Q: What does HSE06 on r2SCAN geometries give for a Ga atom (bonded to 4 O; to 5 O without the defect; 2.09 Å from the defect) at an O vacancy holding one H (charge +1; as H on metal; the missing O was bonded to 1 In, 1 Ga and 2 Zn; nearest metals Zn at 2.1 Å, Ga at 2.1 Å, In at 2.1 Å, Zn at 2.3 Å and Zn at 3.3 Å) in InGaZnO<sub>4</sub> (amorphous) (remark: such values missed their lab check; a learned potential made the glass)?
A: The ⁷¹Ga quadrupolar coupling constant C_Q is -23.8 MHz.